disordered RuO2/Ru(0001) with 3.8 OH nm⁻², a stand-in for ruthenium's native oxide, reaction Ru(tmm)(CO)3 → Ru(tmm)(CO)2* + CO (Ru(tmm)(CO)3 = tricarbonyl(trimethylenemethane)ruthenium) at a full inhibitor layer of 3-hexyne (bound by hexyne → C6H10*; 0.6 per nm²), surface cell area 1.57 nm², p = 10 Pa / transition-state theory on rev-vdW-DF2//r2SCAN+rVV10 (remark: not checked against measurements; a spectator ligand has slipped on or left its metal; from a constrained structure, not a true saddle; its electronic state is in doubt; one patch of a glass that a learned potential made; the true top may be higher; with estimated vibrations) / log10 of the net rate per site in s⁻¹, ignoring competing reactions (150 °C): -10.8 / log10 of the net rate per site in s⁻¹, ignoring competing reactions (250 °C): -8.9 / log10 of the net rate per site in s⁻¹, ignoring competing reactions (350 °C): -7.6
Mo(110), with half a layer of O in threefold hollows (2×1), reaction Ru(tmm)(CO)3 → RuC6H6O2* + CO* (Ru(tmm)(CO)3 = tricarbonyl(trimethylenemethane)ruthenium) at a full inhibitor layer of butanethiol (bound by BuSH → C4H9S* + ½ H2; 5.0 per nm²), less one molecule per cell,, 1.82 nm² cell, gas at 10 Pa / transition-state theory on r2SCAN+rVV10 (remark: not checked against measurements; a higher saddle may lie on the way; an unconfirmed saddle; the product can fall back, so it assumes a further step that takes 1 s; the reference layer relaxed to a lower form; with estimated vibrations) / log10 of the net rate per site in s⁻¹, ignoring competing reactions (150 °C): -22.1 / log10 of the net rate per site in s⁻¹, ignoring competing reactions (250 °C): -20.3 / log10 of the net rate per site in s⁻¹, ignoring competing reactions (350 °C): -19.5